* tetragonal (P42/nmc) Hf0.5Zr0.5O2, clamped to the polar phase's (111) plane at 0% biaxial strain, in its own lowest orientation, one quasi-random Hf16Zr16O64 cell: r2SCAN+rVV10 CN_eff(Hf) 6.6, mean bond distance of Hf to its bonded neighbours 2.140 Å, CN_eff(Zr) 6.6, mean bond distance of Zr to its bonded neighbours 2.153 Å, CN_eff(O) 3.3, mean bond distance of O to its bonded neighbours 2.146 Å
* polar orthorhombic (Pca21) HfO2, (001) film at -2% biaxial strain: r2SCAN+rVV10 CN_eff(Hf) 6.8, mean bond distance of Hf to its bonded neighbours 2.115 Å, CN_eff(O) 3.4, mean bond distance of O to its bonded neighbours 2.113 Å
* perovskite SrHfO3 with 1 Al for Hf and 1 Ta for Hf in 8 formula units, lowest arrangement found, stress-free, space group P-1: r2SCAN+rVV10 (remark: not checked against measurements) CN_eff(Hf) 6, largest deviation of Hf from its ideal lattice site 0.00 Å, average Ta–ligand bond length 1.989 Å, shortest Ta bond length 1.986 Å, CN_eff(Ta) 6, largest deviation of Ta from its ideal lattice site 0.00 Å
* vacancy-compensated, anion-doped Pca2₁ HfO₂ with N on 3.12% of anion sites and 1.56% of O sites empty, (111) film at 0% biaxial strain, Hf32O61N2 cell: r2SCAN+rVV10 CN_eff(Hf) 6.7, mean bond distance of Hf to its bonded neighbours 2.132 Å, CN_eff(O) 3.4, mean bond distance of O to its bonded neighbours 2.131 Å, CN_eff(N) 3.8, mean bond distance of N to its bonded neighbours 2.120 Å
* Ca₄Hf₃O₁₀ (Ruddlesden-Popper), stress-free, space group P21/c: r2SCAN+rVV10 (remark: not checked against measurements; the Ruddlesden-Popper cell can't hold tilts that may lower it) CN_eff(Hf) 6, largest deviation of Hf from its ideal lattice site 0.14 Å, largest deviation of O from its ideal lattice site 0.65 Å
* oxygen-deficient m-HfO₂, S.G. P21/c, 3.12% of the oxygen sublattice vacant without charge compensation, clamped to the polar phase's (111) plane at +2% biaxial strain, in its own lowest orientation, Hf32O62 cell: r2SCAN+rVV10 CN_eff(Hf) 6.5, mean bond distance of Hf to its bonded neighbours 2.122 Å, CN_eff(O) 3.4, mean bond distance of O to its bonded neighbours 2.120 Å
* Hf₀.₇₅Zr₀.₂₅O₂, polar orthorhombic phase (Pca21), stress-free, one quasi-random Hf24Zr8O64 cell: r2SCAN+rVV10 CN_eff(Hf) 6.8, mean bond distance of Hf to its bonded neighbours 2.133 Å, CN_eff(Zr) 6.8, mean bond distance of Zr to its bonded neighbours 2.144 Å, CN_eff(O) 3.4, mean bond distance of O to its bonded neighbours 2.134 Å
* Y/Nb-substituted SrHfO₃ in the perovskite structure (1 Hf-site Y and 1 Hf-site Nb per 8 f.u.), lowest arrangement found, stress-free, space group P-1: r2SCAN+rVV10 (remark: not checked against measurements) CN_eff(Hf) 6, largest deviation of Hf from its ideal lattice site 0.00 Å, average Nb–ligand bond length 1.998 Å, shortest Nb bond length 1.946 Å, CN_eff(Nb) 5.9, largest deviation of Nb from its ideal lattice site 0.00 Å
* rutile TiO₂–HfO₂ with (100) superlattice ordering, 3 and 1 cation planes in turn, stress-free, space group P2: r2SCAN+rVV10 (remark: not checked against measurements) CN_eff(Hf) 6, largest deviation of Hf from its ideal lattice site 0.00 Å, largest deviation of O from its ideal lattice site 0.09 Å
* Hf-alloyed SrTiO₃ perovskite with 1 Hf on the Ti sublattice per 4 formula units, (001) film at -2% biaxial strain, space group P4: r2SCAN+rVV10 (remark: not checked against measurements; for one orientation of the dopants) CN_eff(Hf) 6, largest deviation of Hf from its ideal lattice site 0.03 Å, average Ti–ligand bond length 1.937 Å, shortest Ti bond length 1.851 Å, CN_eff(Ti) 5.7, largest deviation of Ti from its ideal lattice site 0.15 Å
* tetragonal HfO₂ (P42/nmc) doped with nitrogen on 9.38% of the anion sites, charge-balanced by oxygen vacancies on 4.69% of the O sites, stress-free, Hf32O55N6 cell: r2SCAN+rVV10 CN_eff(Hf) 6.6, mean bond distance of Hf to its bonded neighbours 2.144 Å, CN_eff(N) 3.9, mean bond distance of N to its bonded neighbours 2.158 Å, CN_eff(O) 3.5, mean bond distance of O to its bonded neighbours 2.144 Å
* monoclinic (P21/c) HfO2 with uncompensated vacancies on 1.56% of the O sites, clamped to the polar phase's (111) plane at +2% biaxial strain, in its own lowest orientation, Hf32O63 cell: r2SCAN+rVV10 CN_eff(Hf) 6.6, mean bond distance of Hf to its bonded neighbours 2.123 Å, CN_eff(O) 3.4, mean bond distance of O to its bonded neighbours 2.120 Å
* vacancy-containing Hf₀.₂₅Zr₀.₇₅O₂, antipolar o-phase (Pbca), 4.69% of O lattice sites unoccupied without compensation, stress-free, one quasi-random Zr24Hf8O61 cell: r2SCAN+rVV10 CN_eff(Hf) 6.9, mean bond distance of Hf to its bonded neighbours 2.135 Å, CN_eff(Zr) 6.3, mean bond distance of Zr to its bonded neighbours 2.142 Å, CN_eff(O) 3.4, mean bond distance of O to its bonded neighbours 2.139 Å
* polar orthorhombic (Pca21) Hf0.5Zr0.5O2 with S on 3.12% of the anion sites, stress-free, one quasi-random Hf16Zr16O62S2 cell: r2SCAN+rVV10 CN_eff(Hf) 6.6, mean bond distance of Hf to its bonded neighbours 2.140 Å, CN_eff(Zr) 6.7, mean bond distance of Zr to its bonded neighbours 2.155 Å, CN_eff(O) 3.4, mean bond distance of O to its bonded neighbours 2.143 Å
* oxygen-deficient m-Hf₀.₅Zr₀.₅O₂, S.G. P21/c, 1.56% of the oxygen sublattice vacant without charge compensation, clamped to the polar phase's (111) plane at 0% biaxial strain, in its own lowest orientation, one quasi-random Hf16Zr16O63 cell: r2SCAN+rVV10 (remark: the monoclinic phase is strongly distorted) CN_eff(Hf) 6.3, mean bond distance of Hf to its bonded neighbours 2.118 Å, CN_eff(Zr) 6.0, mean bond distance of Zr to its bonded neighbours 2.127 Å, CN_eff(O) 3.2, mean bond distance of O to its bonded neighbours 2.126 Å